Computed values

At the HSE06 ΔSCF on r²SCAN+rVV10 geometries level, an F atom (bonded to Ga; accepting an H bond from O; one of 2 alike) of intact adsorbed GaF3 on α-cristobalite SiO2(101) with 4.9 single silanols per nm² (coverage 0.61 per nm²) (remark: not checked against measurements) shows a F 1s binding energy shift relative to F bonded to Ga in gas-phase GaF3 of -1.58 eV.